Computed values

crystal & system & theory & remark & result \\
\hline
amorphous TiO2 with 4.1 OH per nm² & reaction O-H* + MoO2Cl2 → O-MoO2Cl* + HCl at a full inhibitor layer of butanethiol (bound by BuSH + OH* → C4H9S* + H2O; 2.7 per nm²), less one molecule per cell,, 1.46 nm² cell, gas at 10 Pa & transition-state theory on ωB97M-V//r2SCAN+rVV10 & not checked against measurements; one patch of a glass that a learned potential made; with estimated vibrations & log10(r$_{net}$ / s⁻¹) per site at 250 °C, competing reactions neglected 0.6; log10(r$_{net}$ / s⁻¹) per site at 400 °C, competing reactions neglected 1.0; log10(r$_{net}$ / s⁻¹) per site at 550 °C, competing reactions neglected 0.7 \\
bare Ru(0001) & reaction MoO2Cl2 → MoO2Cl* + Cl* at a full inhibitor layer of acetic acid (bound by AcOH → C2H3O2* + ½ H2; 7.6 per nm²), less one molecule per cell,, 1.57 nm² cell, gas at 10 Pa & transition-state theory on rev-vdW-DF2//r2SCAN+rVV10 & not checked against measurements; from a constrained structure, not a true saddle; the adsorbed precursor is ionized, so this holds only at about one per cell; the product can fall back, so it assumes a further step that takes 1 s; the top may be a constrained point on the way into the layer; with estimated vibrations & log10(r$_{net}$ / s⁻¹) per site at 250 °C, competing reactions neglected -11.1; log10(r$_{net}$ / s⁻¹) per site at 400 °C, competing reactions neglected -11.7; log10(r$_{net}$ / s⁻¹) per site at 550 °C, competing reactions neglected -12.0 \\
a-HfO$_{2}$ (6.7 OH/nm²) after dissociative adsorption of MoOCl$_{4}$ into MoOCl$_{3}$* and Cl* & reaction MoOCl3* + H2 → MoHOCl2* + HCl, 10 Pa gas pressure, 1.19 nm² cell & transition-state theory on ωB97M-V//r2SCAN+rVV10 & not checked against measurements; a lower path may exist; one patch of a glass that a learned potential made; other bonds change too; the precursor's own reaction is doubtful; the reference surface relaxed to a lower form & log10(r$_{net}$ / s⁻¹) per site at 150 °C, competing reactions neglected -14.3; log10(r$_{net}$ / s⁻¹) per site at 250 °C, competing reactions neglected -11.1; log10(r$_{net}$ / s⁻¹) per site at 350 °C, competing reactions neglected -8.9; log10(r$_{net}$ / s⁻¹) per site at 450 °C, competing reactions neglected -7.3 \\
bare TiN(100) & reaction Ru(tmm)(CO)3 → Ru(tmm)(CO)2* + CO* (Ru(tmm)(CO)3 = tricarbonyl(trimethylenemethane)ruthenium) at a full inhibitor layer of aniline (bound by aniline → C6H6N* + ½ H2; 4.5 per nm²), 1.78 nm² cell, gas at 10 Pa & transition-state theory on r2SCAN+rVV10 & not checked against measurements; from a constrained structure, not a true saddle; its electronic state is in doubt; the final products' energy is unknown; the inhibitors move aside, over an unknown barrier; with estimated vibrations & log10(r$_{net}$ / s⁻¹) per site at 150 °C, competing reactions neglected -52.2; log10(r$_{net}$ / s⁻¹) per site at 250 °C, competing reactions neglected -42.7; log10(r$_{net}$ / s⁻¹) per site at 350 °C, competing reactions neglected -36.2 \\
AlN(0001) with a mixed 3:1 NH$_{2}$:NH$_{3}$ termination, one group on every top Al atom & reaction Mo(MeCp)(CO)2(NO) → Mo(MeCp)(CO)(NO)* + CO (Mo(MeCp)(CO)2(NO) = dicarbonyl(methylcyclopentadienyl)(nitrosyl)molybdenum), 10 Pa gas pressure, 1.00 nm² cell & transition-state theory on r2SCAN+rVV10 & this method missed its lab check on sticking probabilities; the polar slab has an unscreened field & log10(r$_{net}$ / s⁻¹) per site at 150 °C, competing reactions neglected -13.7; log10(r$_{net}$ / s⁻¹) per site at 250 °C, competing reactions neglected -11.3; log10(r$_{net}$ / s⁻¹) per site at 350 °C, competing reactions neglected -9.7; log10(r$_{net}$ / s⁻¹) per site at 450 °C, competing reactions neglected -8.4 \\
amorphous Si3N4 with 4.3 NH2 and 4.3 NH per nm² & reaction N-H* + HfCp(NMe2)3 → N-Hf(C5H5)(NMe2)2* + HNMe2 (HfCp(NMe2)3 = (cyclopentadienyl)tris(dimethylamido)hafnium) at a full inhibitor layer of CF3COOH (bound by CF3COOH + NH2* → C2O2F3* + NH3; 3.4 per nm²), less one molecule per cell,, 1.16 nm² cell, gas at 10 Pa & transition-state theory on r2SCAN+rVV10 & not checked against measurements; an unconfirmed saddle; its edge-sharing tetrahedra may be unusually reactive; one patch of a glass that a learned potential made; the slab has a lower form; with estimated vibrations & log10(r$_{net}$ / s⁻¹) per site at 150 °C, competing reactions neglected -13.7; log10(r$_{net}$ / s⁻¹) per site at 250 °C, competing reactions neglected -12.3; log10(r$_{net}$ / s⁻¹) per site at 350 °C, competing reactions neglected -11.4 \\
amorphous SiO2 with 4.1 OH per nm² & reaction [C4H9O3P]H* + Hf(NMe2)4 → [C4H9O3P]Hf(NMe2)3* + HNMe2 (Hf(NMe2)4 = tetrakis(dimethylamido)hafnium) at a full inhibitor layer of butylphosphonic acid (bound by BuPO3H2 + OH* → PC4H10O3* + H2O; 3.4 per nm²), less one molecule per cell,, 1.45 nm² cell, gas at 10 Pa & transition-state theory on optB88-vdW//r2SCAN+rVV10 & not checked against measurements; a chelated product may be lower; an upper limit; one patch of a glass that a learned potential made; the slab has a lower form; with estimated vibrations & log10(r$_{net}$ / s⁻¹) per site at 150 °C, competing reactions neglected 4.1; log10(r$_{net}$ / s⁻¹) per site at 250 °C, competing reactions neglected 4.1; log10(r$_{net}$ / s⁻¹) per site at 350 °C, competing reactions neglected 4.0 \\
bare (001) face of TiSi$_{2}$ in the C54 structure (Strukturbericht notation) & reaction HfCp2Cl2 → Hf(C5H5)Cl2* + C5H5* (with further changes of bonds; HfCp2Cl2 = dichlorobis(cyclopentadienyl)hafnium), 10 Pa gas pressure, 1.57 nm² cell & transition-state theory on optB88-vdW//r2SCAN+rVV10 & r2SCAN+rVV10 missed its lab check on sticking probabilities; a higher saddle may lie on the way; other bonds change too; the adsorbed molecule has a nearly broken bond; the saddle may be that of another motion; the slab has a lower form & log10(r$_{net}$ / s⁻¹) per site at 150 °C, competing reactions neglected 4.1; log10(r$_{net}$ / s⁻¹) per site at 250 °C, competing reactions neglected 4.1; log10(r$_{net}$ / s⁻¹) per site at 350 °C, competing reactions neglected 3.9; log10(r$_{net}$ / s⁻¹) per site at 450 °C, competing reactions neglected 3.7 \\
Cu$_{2}$O(100) with a bridging OH density of 5.6 nm⁻², as a model of the native oxide on Cu & reaction O-H* + Ti(NMe2)4 → O-Ti(NMe2)3* + HNMe2 (Ti(NMe2)4 = tetrakis(dimethylamido)titanium), 10 Pa gas pressure, 1.43 nm² cell & transition-state theory on HSE06-D3(BJ)//r2SCAN+rVV10 & r2SCAN+rVV10 missed its lab check on sticking probabilities & log10(r$_{net}$ / s⁻¹) per site at 150 °C, competing reactions neglected 4.2; log10(r$_{net}$ / s⁻¹) per site at 250 °C, competing reactions neglected 4.1; log10(r$_{net}$ / s⁻¹) per site at 350 °C, competing reactions neglected 3.5; log10(r$_{net}$ / s⁻¹) per site at 450 °C, competing reactions neglected 2.5 \\
amorphous Al$_{2}$O$_{3}$ with 7.2×10¹⁴ OH/cm² & reaction [C6H13S]* + Mo(CO)6 → [C6H13S]Mo(CO)5* + CO at a full inhibitor layer of hexanethiol (bound by HexSH + OH* → C6H13S* + H2O; 4.5 per nm²), less one molecule per cell,, 10 Pa gas pressure, 1.11 nm² cell & transition-state theory on optB88-vdW//r2SCAN+rVV10 & not checked against measurements; one patch of a glass that a learned potential made; the slab has a lower form; with estimated vibrations & log10(r$_{net}$ / s⁻¹) per site at 150 °C, competing reactions neglected -21.1; log10(r$_{net}$ / s⁻¹) per site at 250 °C, competing reactions neglected -17.1; log10(r$_{net}$ / s⁻¹) per site at 350 °C, competing reactions neglected -14.4 \\
Cu(111) (clean surface) & reaction [C4H10N]* + Hf(NMe2)4 → NMe2* + [C4H10N]Hf(NMe2)3 (Hf(NMe2)4 = tetrakis(dimethylamido)hafnium) at a full inhibitor layer of butylamine (bound by BuNH2 → C4H10N* + ½ H2; 6.1 per nm²), less one molecule per cell,, 10 Pa gas pressure, 1.48 nm² cell & transition-state theory on r2SCAN+rVV10 & not checked against measurements; a higher saddle may lie on the way; an inhibitor lifts off the surface, over an unknown barrier; from a constrained structure, not a true saddle; includes a rearrangement of the surface; the top may be a constrained point on the way into the layer; with estimated vibrations & log10(r$_{net}$ / s⁻¹) per site at 150 °C, competing reactions neglected -21.7; log10(r$_{net}$ / s⁻¹) per site at 250 °C, competing reactions neglected -18.6; log10(r$_{net}$ / s⁻¹) per site at 350 °C, competing reactions neglected -16.4 \\
dimerized Si(100)-(2×1) surface saturated with one H atom per dimer atom & reaction Si-H* + Hf(MeCp)2Me(OMe) → Si-Hf(MeCp)2Me* + MeOH (Hf(MeCp)2Me(OMe) = methoxo(methyl)bis(methylcyclopentadienyl)hafnium), 10 Pa gas pressure, 1.18 nm² cell & transition-state theory on r2SCAN+rVV10 & this method missed its lab check on sticking probabilities; a lower path may exist; the saddle may be that of another motion; with estimated vibrations & log10(r$_{net}$ / s⁻¹) per site at 150 °C, competing reactions neglected -14.0; log10(r$_{net}$ / s⁻¹) per site at 250 °C, competing reactions neglected -11.9; log10(r$_{net}$ / s⁻¹) per site at 350 °C, competing reactions neglected -10.5; log10(r$_{net}$ / s⁻¹) per site at 450 °C, competing reactions neglected -9.5 \\
bare Co(0001) & reaction AcOH → OAc* + H* (by O-H scission; AcOH = acetic acid), 0.84 nm² cell, gas at 10 Pa & transition-state theory on optB88-vdW//r2SCAN+rVV10 & r2SCAN+rVV10 missed its lab check on sticking probabilities; assumes that the H is carried off & log10(r$_{net}$ / s⁻¹) per site at 150 °C, competing reactions neglected 4.3; log10(r$_{net}$ / s⁻¹) per site at 250 °C, competing reactions neglected 3.8; log10(r$_{net}$ / s⁻¹) per site at 350 °C, competing reactions neglected 3.3; log10(r$_{net}$ / s⁻¹) per site at 450 °C, competing reactions neglected 3.0 \\
Mo(110) (clean surface) & reaction SiH3(NiPr2) → C6H16NSi* + H* (by C-H scission; SiH3(NiPr2) = (diisopropylamino)silane), 10 Pa gas pressure, 1.12 nm² cell & transition-state theory on optB88-vdW//r2SCAN+rVV10 & r2SCAN+rVV10 missed its lab check on sticking probabilities; assumes that the H is carried off; with estimated vibrations & log10(r$_{net}$ / s⁻¹) per site at 150 °C, competing reactions neglected 3.8; log10(r$_{net}$ / s⁻¹) per site at 250 °C, competing reactions neglected 4.3; log10(r$_{net}$ / s⁻¹) per site at 350 °C, competing reactions neglected 4.3; log10(r$_{net}$ / s⁻¹) per site at 450 °C, competing reactions neglected 4.2 \\
W(110) (clean surface) & reaction SiH3(NiPr2) → SiH2(NiPr2)* + H* (SiH3(NiPr2) = (diisopropylamino)silane) at a full inhibitor layer of aniline (bound by aniline → C6H6N* + ½ H2; 2.0 per nm²), 10 Pa gas pressure, 1.48 nm² cell & transition-state theory on r2SCAN+rVV10 & not checked against measurements; assumes that the H is carried off; with estimated vibrations & log10(r$_{net}$ / s⁻¹) per site at 150 °C, competing reactions neglected 4.3; log10(r$_{net}$ / s⁻¹) per site at 250 °C, competing reactions neglected 4.3; log10(r$_{net}$ / s⁻¹) per site at 350 °C, competing reactions neglected 4.3 \\
hydroxylated monoclinic ZrO2(-111), with 4.5 bridging OH per nm² & reaction C4H12NSi* + H2O → C4H13NOSi + H* at a full inhibitor layer of bis(dimethylamino)dimethylsilane (bound by SiMe2(NMe2)2 + H* → SiC4H12N* + C2H7N; 2.3 per nm²), 1.33 nm² cell, gas at 10 Pa & transition-state theory on HSE06-D3(BJ)//r2SCAN+rVV10 & r2SCAN+rVV10 missed its lab check on layers' densities and losses; a higher saddle may lie on the way; with estimated vibrations & log10(r$_{net}$ / s⁻¹) per site at 150 °C, competing reactions neglected -7.2; log10(r$_{net}$ / s⁻¹) per site at 250 °C, competing reactions neglected -5.2; log10(r$_{net}$ / s⁻¹) per site at 350 °C, competing reactions neglected -4.3; log10(r$_{net}$ / s⁻¹) per site at 450 °C, competing reactions neglected -3.7 \\
amorphous Ta2O5 with 4.7 OH per nm², carrying the product of O-H* + Ru(dmbd)(CO)3 → O-Ru(CO)3(dmbd·H)* & reaction Ru(CO)3(dmbd·H)* + H2 → RuH(CO)3* + dmbd·H2, 10 Pa gas pressure, 1.27 nm² cell & transition-state theory on optB88-vdW//r2SCAN+rVV10 & not checked against measurements; a higher saddle may lie on the way; one patch of a glass that a learned potential made; the precursor's own reaction is doubtful; the slab has a lower form & log10(r$_{net}$ / s⁻¹) per site at 150 °C, competing reactions neglected -5.4; log10(r$_{net}$ / s⁻¹) per site at 250 °C, competing reactions neglected -3.8; log10(r$_{net}$ / s⁻¹) per site at 350 °C, competing reactions neglected -2.7; log10(r$_{net}$ / s⁻¹) per site at 450 °C, competing reactions neglected -1.9 \\